[rev-vdW-DF2//r²SCAN+rVV10] initially bare Si0.5Ge0.5(100), with buckled dimers (p(2×2)), after adsorbing 6.5 O per nm², removal of one surface atom as GeO(g), 1.23 nm² cell (remark: not checked against measurements; a rebuilt layer, which a real surface needn't reach; an upper bound; one random arrangement of the alloy): energy cost of removal at the easiest site found, with any ligands abstracted from the surface = 3.51 eV
[DD-PBE0 on HSE06 geometries] wurtzite AlN in P63mc, B on Al's site next to Ge on Al's site, charge 0, spin 1/2, about C1 symmetry, nucleus: Ge with 4 N at 1.95 to 2.08 Å, part of the defect and with the most spin (remark: this charge is never the stable one): ⁷³Ge quadrupolar coupling constant = 26.6 MHz, spin-up minus spin-down electron count in the atom's Voronoi cell = 0.289 electrons
[transition-state theory on HSE06-D3(BJ)//r²SCAN+rVV10] α-cristobalite SiO2(101) with 4.9 single silanols per nm², reaction O-H* + B(NMe2)3 → O-B(NMe2)2* + HNMe2 (first ligand exchange), 1.63 nm² cell (remark: r2SCAN+rVV10 missed its lab check on barriers; a lower path may exist): log10(k/s⁻¹) from the adsorbed state at 100 °C = 3.2, log10(k/s⁻¹) from the adsorbed state at 200 °C = 5.1, log10(k/s⁻¹) from the adsorbed state at 300 °C = 6.4, log10(k/s⁻¹) from the adsorbed state at 400 °C = 7.3
[PBEsol on HSE06 geometries] monoclinic zirconium oxide in P21/c, Nb–Sc defect pair (Nb_Zr–Sc_Zr), charge -1, spin 1/2, about C1 symmetry, nucleus: Nb with 7 O at 1.96 to 2.31 Å, part of the defect and with the most spin (remark: transition-metal guests' couplings missed their lab check; the orbital term is left out, and may be large): axial part (A∥ − A_iso)/2 of the niobium-93 hyperfine tensor = 93.5 MHz
[binary-encounter-Bethe (BEB) theory on G0W0 levels//ωB97X-D3(BJ)] gaseous Ru(CO), name: carbonylruthenium (remark: not checked against measurements): peak total electron-impact ionisation cross-section = 11.1 Å², electron energy E_max at peak ionization cross section = 74 eV
[r²SCAN] amorphous In2O3, O atom (bonded to 4 In; 3.00 Å from the defect) at interstitial H (charge -1; as H on metal; nearest metals In at 1.9 Å, In at 2.8 Å, In at 2.8 Å, In at 3.1 Å and In at 3.5 Å) (remark: not checked against measurements; a learned potential made the glass; usually not the lowest form at this charge; without the cell's charged background, about 0.2 eV higher per unit of positive charge; with the core hole its sign may differ): O 1s BE shift (initial state only) vs. mean O BE of the defect-free film = 0.24 eV, O 1s binding energy shift without final-state effects, relative to the same atom in the absence of the defect = -0.06 eV
[HSE06] regular C-C bond near the SiO2/4H-SiC interface (polar faces, model 4), 1.1 Å into the 4H-SiC from interface 1, the Si face, (0001), of 4H-SiC against SiO2, total charge 0, reaction: C-C + H2S → C-SH + H-C (remark: one path at one site in one model; an end point may not be fully relaxed; the path dips below its end; not checked against measurements): energy difference between final and initial states, E_f − Ei = 1.37 eV
[ωB97M-V/C-PCM//B3LYP-D4 with no outer waters and a literature proton hydration energy] dissociation step [Mg(C5H7O2)(H2O)4]⁺ = [Mg(C5H7O2)(OH)(H2O)3] + H⁺ (aqueous), ligand, in any protonation state: acetylacetonate (remark: the same calculation in ωB97M-V/SMD missed its lab check): pKa value at 25 °C = 13.6
[r²SCAN] hafnon (hafnium(IV) silicate), Au substitutional on Hf (Au_Hf): gold Bader net charge at a total defect charge of +3 = 1.77 e, gold Bader net charge at a total defect charge of +1 = 1.74 e, gold Bader net charge at a total defect charge of 0 = 1.59 e, gold Bader net charge at a total defect charge of -1 = 1.41 e, gold Bader net charge at a total defect charge of -2 = 1.13 e, gold Bader net charge at a total defect charge of -3 = 0.63 e
[r²SCAN+rVV10] individual H atom on the (111) surface of Au: shortest distance to an Au atom at the transition state of the lowest-barrier hop = 1.80 Å, height above the topmost atom of the clean surface at the saddle point of the lowest-barrier hop = 1.03 Å, Bader partial charge at the lowest-barrier hop's transition state = -0.06 e, adatom local spin magnetic moment, magnitude, by Hirshfeld analysis at the saddle of the minimum-barrier hop = 0.00 Bohr magnetons
[harmonic transition-state theory on r²SCAN+rVV10//rev-vdW-DF2] splitting of surface-bound N2H4 into 2 surface-bound NH2 fragments on the (321) face of molybdenum already carrying 3.0 (CH3)3CN per square nanometer, 1.67 nm² cell (remark: the same calculation in rev-vdW-DF2 missed its lab check on clean surfaces' barriers; the layer has a lower arrangement that the search missed; the layer rearranges into a higher form than its reference, and a lower one may exist; the search may have missed a lower arrangement of the layer; any barrier to entering the layer is left out): log10 of the reactive sticking coefficient at 300 °C, neglecting site blocking by the layer = 0.0
[DD-PBE0 on HSE06 geometries] monoclinic hafnium dioxide, Sr–Ti defect pair (Sr_Hf–Ti_Hf), charge -1, spin 1/2, about C1 symmetry, nucleus: Hf with 7 O at 2.04 to 2.21 Å, 2.16 Å from the atom with the most spin (remark: this charge is never the stable one): spin-up minus spin-down electron count in the atom's Voronoi cell = -0.006 electrons
[r²SCAN on r²SCAN+rVV10 geometries] amorphous Si2N2O with 1.7 NH2, 3.4 OH and 3.4 NH per nm², C atom (bonded to H, O and C, and to N of the surface) of intact adsorbed MeCHO, coverage 0.85 per nm² (remark: one small patch, and a learned potential made the glass; the surface is metastable, as it has a lower form; at best metastable, as a reacted form is lower): Bader charge on C in the ground state = 0.89 e, Bader charge of C with the core hole (hole charge included) = -0.25 e, Bader electron gain ΔN of the adsorbate in response to core ionization (overestimates the transferred charge) = 0.66
[r²SCAN molecular dynamics] single-layer WSe2 nanosheet, one impact of a neutral 35 eV Ar atom, incident along the normal, on a line that passes 0.51 Å from Se at the top and 1.48 Å from W 1.7 Å below the top, slab at 0 K (remark: one trajectory, not a mean): largest depth attained by Ar along the inward normal from the uppermost host atom (negative above it) = -1.09 Å, minimum projectile–Se distance along the trajectory = 1.50 Å, minimum projectile–W distance along the trajectory = 3.00 Å, maximum recoil energy of any Se target atom = 17.53 eV, maximum recoil energy of any W target atom = 8.32 eV
[PBEsol on r²SCAN+rVV10 geometries] a free-standing (010) film of 10 cation layers cut from θ (C2/m) Al2O3, indexed on a 11.8 × 2.9 × 5.6 Å cell, with 3 H2O taken up on each face per 64 Å² cell (remark: not checked against measurements): formation energy from bulk corundum (α, R-3c) and free H2O molecules at 0 K = 183.4 meV per cation, bulk polymorph energy of the parent structure relative to α (corundum, R-3c) = 94.7 meV per cation
[LDA] tetragonal Hf0.5Zr0.5O2 (P42/nmc) doped with carbon on 1.56% of the anion sites, charge-balanced by oxygen vacancies on 1.56% of the O sites, stress-free, one quasi-random Hf16Zr16CO62 cell (remark: not checked against measurements; the cell is held, and may deform if free): average high-frequency dielectric constant ε∞ = 5.56